Computed values

WC predicts that a (11-20)-oriented surface of ordered Cs1.5Rb0.5NaAs (space group P3m1) (5.4 Å thick film) has a CBM depth below vacuum of 0.80 eV.
rev-vdW-DF2 predicts that an atomically thin sheet of ordered SnS1.5Se0.5 (space group Cm) (1-layer) (remark: doubtful) has a CBM depth below vacuum of 5.59 eV.
r2SCAN+D3(BJ)-ATM predicts that a (010)-oriented surface of YAlN2 (space group Pna2_1) (10.5 Å thick film) has a CBM depth below vacuum of 1.53 eV.
rev-vdW-DF2 gives an atomically thin sheet of ScSbS3 (space group P2_1/m) (1-layer) a CBM depth below vacuum of 4.96 eV.
HSE06 gives a (010)-oriented surface of Sr5CaO6 (space group C2/m) (10.8 Å thick film) a CBM depth below vacuum of 0.97 eV.
HISS predicts that a (010)-oriented slab of SiS2 (silicon disulfide) (thickness: approx. 12 Å) has a CBM depth below vacuum of 3.72 eV.
HSE12s predicts that the (11-20) surface of ZnMoF6 (space group R-3) (7.8 Å film) (remark: doubtful: the result may owe much to the strain of another method's geometry) has a CBM depth below vacuum of 7.39 eV.
r2SCAN predicts that an atomically thin sheet of LiZnCl3 has a CBM depth below vacuum of 2.78 eV.
HSEsol+SOC predicts that an atomically thin sheet of Sr2TeBr2 (space group R-3m) (1-layer) has a CBM depth below vacuum of 2.73 eV.
r2SCAN gives a (11-20)-oriented surface of ordered Hg0.5Zn0.5S (space group R3m) (4.0 Å thick film) a CBM depth below vacuum of 3.91 eV.
LDA gives a (100)-oriented surface of AgCd2GaSe4 (space group I-42m) (12.0 Å thick film) a CBM depth below vacuum of 5.20 eV.
HSE06 predicts that a (100)-oriented surface of Cs2VF4 (space group I4/mmm) (10.6 Å thick film) (remark: not the ground state) has a CBM depth below vacuum of 0.80 eV.
PBEsol gives a (101)-oriented surface of LaZnPO (space group P4/nmm) (7.3 Å thick film) a CBM depth below vacuum of 1.84 eV.
PBEsol gives an atomically thin sheet of Sb2S3 (antimony trisulfide) a CBM depth below vacuum of 4.25 eV.
LDA predicts that the (001) surface of Rb4KI5 (space group I4/mmm) (18.1 Å film) has a CBM depth below vacuum of 2.28 eV.
vdW-DF predicts that the (110) surface of half-Heusler ZrNiGe (space group F-43m) (4.1 Å film) has a CBM depth below vacuum of 3.44 eV.